Substitutional bismuth on the tin site in CdGa$_{2}$SnAs$_{4}$ (space group I$\bar{4}$2m) (1 out of 5) was studied in r²SCAN+rVV10 (remark: doubtful: it includes the strain energy of another functional's geometry), where its substitution energy equals 1.33 eV.

Substitutional platinum on the tantalum site in orthorhombic lanthanum orthotantalate (1 out of 4) was studied in r²SCAN+rVV10 (remark: doubtful: it includes the strain energy of another functional's geometry), where its substitution energy equals 10.14 eV.